Formula, Functional, Remark, Result
Pmmn CuTe(001) on Fm-3m TiC(100), r2SCAN+rVV10, -, work of separation 0.506 J/m²; shortest distance across 3.08 Å; contact potential -0.0720 eV
Hf2Ge(211)/MgWO4(010) junction, r2SCAN+rVV10, this method failed a lab check: work of separation, work of separation 1.46 J/m²
Sr2Ge(100)/FeAs2(010) junction, r2SCAN+rVV10, -, work of separation 1.40 J/m²; shortest distance across 2.61 Å; interface dipole -2.72 eV
IrO2(100)/Ga2Se3(010) junction, r2SCAN+rVV10, this method failed a lab check: work of separation, work of separation 1.24 J/m²